Simulation summary

| Compound | System | Method | Remark | Result |
|---|---|---|---|---|
| Si(100)-(2×1), with one Cl on each dimer atom | etch step (*O)2(*SiCl)SiCl → the surface without it + SiCl2(g) (SiCl2 leaving, with its neighbour's Cl; O inserted in two of its back bonds), 1.18 nm² cell | HSE06-D3(BJ)//r2SCAN+rVV10 | r2SCAN+rVV10 missed its lab check on barriers; a spin crossing wasn't calculated; for the first to leave a perfect terrace; other bonds change too; the products lie above the transition state; the saddle covers only part of the step | overall activation energy (maximum energy rise from any state to any later state, desorption included) 3.89 eV |
| otherwise H-covered Si(001)-2×1, with one Ga atom just under the site | reaction B2H6(g) → BH3* + BH3(g) (dissociative adsorption) at the two atoms of one dimer (bare Si and bare Si), 2.36 nm² cell | r2SCAN+rVV10 | this method missed its lab check on barriers; a lower path may exist; no saddle was found; the path ends above the lowest product, and the step's own rise may be far lower | overall activation energy, largest rise from any state to a later one, with desorption included 1.53 eV |
| fluorinated (10-10)-oriented wurtzite ZnO, fluorine areal density 11.9×10¹⁴ cm⁻² | ligand transfer F* + SiI(CH3)3 → I* + SiF(CH3)3, which hands I to a top Zn atom (originally bonded to 4 F and 1 O), A = 1.34 nm² per surface cell | HSE06-D3(BJ)//r2SCAN+rVV10 | r2SCAN+rVV10 missed its lab check on barriers; a higher saddle may lie on the way; a more strongly bound state lies off this path; the surface is metastable, as it has a lower form | overall energy barrier, desorption included (largest energy rise from any state to any later state) 0.55 eV |
| near-surface diffusion of F deeper into Si/Ti-terminated TiSi(210) | axes b < c < a, the most weakly bound atom of an adsorbed layer of 10.3 F atoms/nm² (10 per cell), with the others left on the surface, from its most stable site on the surface to that up to 2.15 Å deep | rev-vdW-DF2 | not checked against measurements; metastable, as a structure with a displaced host atom lies lower | overall electronic energy barrier (w/o ZPVE) 2.38 eV; zero-point energy (ZPE) contribution to the activation barrier -0.01 eV; ν0(300 °C) 3.6e+12 s⁻¹ |
| fluorine outdiffusion at the copper (111) surface | subsurface (up to 2.15 Å deep) → surface, most stable site of each, for the weakest-bound F at 5.9 atoms/nm² (3/cell), others still adsorbed | RPBE on rescaled rev-vdW-DF2 geometries | not checked against measurements; a host atom moved far off its site; metastable, as a structure with another adatom moved lies lower; a lower route may have been missed; the saddle leads to a state with another adatom moved | overall electronic energy barrier (w/o ZPVE) 0.05 eV |
| Si(001)-(2×1) with all other surface sites capped by H | reaction GeH3* + H* → GeH2* + H2(g) (elimination from an adsorbed fragment; the group's H leaves with the other site's H) at the two atoms of one dimer (Ge-GeH3 and Ge-H), lateral cell area of 2.36 nm² | HSE06-D3(BJ)//r2SCAN+rVV10 | not checked against measurements; the path ends above the lowest product, and the step's own rise may be far lower; the path's product lies well above the lowest | overall activation energy, largest rise from any state to a later one, with desorption included 2.24 eV |
| amorphous SiO2 with a surface OH density of 4.1 nm⁻² | etch step (*O)SiF3 + HF(g) + MeOH(g) → *OH + CH3OH(g) + SiF4(g) (HF breaking the last Si-O back bond, with MeOH as the proton's relay; once the site has reacted with 2 HF), surface Si with pre-reaction bonds to F of 1.56, 1.57 and 1.57 Å and to O of 1.60 Å, of which the 1.60 Å one breaks, lateral cell area 1.45 nm² | HSE06-D3(BJ)//r2SCAN+rVV10 with a ωB97M-V cluster correction | r2SCAN+rVV10 missed its lab check on barriers; a better way to the gas may need less; a higher saddle may lie on the way; a lower path may exist; one patch of a glass that a learned potential made; one site of one small amorphous model; the saddle covers only a later part of the step; the surface is metastable, as it has a lower form | overall activation energy (maximum energy rise from any state to any later state, desorption included) 1.46 eV |
| amorphous HfF4 | ligand transfer F* + BBr3 → Br* + BFBr2, which hands Br to a top Hf atom (originally bonded to 6 F), 1.39 nm² cell | ωB97M-V//r2SCAN+rVV10 | r2SCAN+rVV10 missed its lab check on barriers; a more strongly bound state lies off this path; one site of one small amorphous model | overall energy barrier, desorption included (largest energy rise from any state to any later state) 0.30 eV |
| surface-fluorinated monoclinic ZrO2(-111) (F coverage: 18.0 atoms/nm²) | ligand transfer F* + SiCl(CH3)3 → Cl* + SiF(CH3)3, which hands Cl to a top Zr atom (originally bonded to 5 F and 3 O), A = 1.33 nm² per surface cell | rev-vdW-DF2//r2SCAN+rVV10 | r2SCAN+rVV10 missed its lab check on barriers; a lower path may exist; other bonds change too; the product has a lower form; the starting site has a lower form; the surface is metastable, as it has a lower form | overall energy barrier, desorption included (largest energy rise from any state to any later state) 1.29 eV |
| inward migration of boron at the stepped (211) surface of rhodium | 1.4 B atoms/nm², from the lowest-energy site within 2.15 Å below the surface to the lowest-energy site at a depth of 2.15–4.3 Å | BEEF-vdW on rescaled rev-vdW-DF2 geometries | not checked against measurements | overall electronic energy barrier (w/o ZPVE) 2.11 eV |
| inward diffusion of N at the Ti(0001) surface | 1.9 N atoms/nm², from its most stable site on the surface to that up to 2.15 Å deep | r2SCAN+rVV10 on rescaled rev-vdW-DF2 geometries | the same calculation in rev-vdW-DF2 missed its lab check; magnetic, but relaxed without spin | overall electronic energy barrier (w/o ZPVE) 0.67 eV |
| near-surface diffusion of F deeper into Al/Rh-terminated RhAl(110) | the most weakly bound atom of an adsorbed layer of 10.6 F atoms/nm² (8 per cell), with the others left on the surface, from its most stable site on the surface to that 2.15 to 4.3 Å deep | RPBE on rescaled rev-vdW-DF2 geometries | not checked against measurements; the layer reconstructs the surface, and other reconstructions may be lower; metastable, as a structure with another adatom moved lies lower | overall electronic energy barrier (w/o ZPVE) 4.23 eV |
| hydroxylated monoclinic HfO2(001) with 7.6 bridging OH/nm² | reaction O-H* + Ta(NtBu)(NEt2)3 → O-Ta(NtBu)(NEt2)2* + HNEt2 (first ligand exchange), lateral cell area of 1.06 nm² | rev-vdW-DF2//r2SCAN+rVV10 | r2SCAN+rVV10 missed its lab check on barriers; a lower path may exist; the path ends above the lowest product, and the step's own rise may be far lower | overall activation energy, largest rise from any state to a later one, with desorption included 0.87 eV |
| nitrogen ingress at the (10-11) face of ruthenium | 1.5 N atoms/nm², from the lowest-energy site within 2.15 Å below the surface to the lowest-energy site at a depth of 2.15–4.3 Å | RPBE on rescaled rev-vdW-DF2 geometries | the same calculation in rev-vdW-DF2 missed its lab check | overall electronic energy barrier (w/o ZPVE) 1.77 eV |
| fivefold site of ScF3(100) | ligand transfer F* + Si(CH3)3(NMe2) → NMe2* + SiF(CH3)3, which hands NMe2 to a top Sc atom (originally bonded to 5 F), A = 1.62 nm² per surface cell | rev-vdW-DF2//r2SCAN+rVV10 | r2SCAN+rVV10 missed its lab check on barriers; the product has a lower form | overall energy barrier, desorption included (largest energy rise from any state to any later state) 2.17 eV |
| C out-diffusion at the Ni-terminated (100) face of δ-Ni2Si | b < a < c setting, 1.9 C/nm², from the most stable site 2.15–4.3 Å deep to the most stable site within 2.15 Å of the surface | BEEF-vdW on rescaled rev-vdW-DF2 geometries | not checked against measurements; the saddle leads to a state with a displaced host atom | overall electronic energy barrier (w/o ZPVE) 0.65 eV |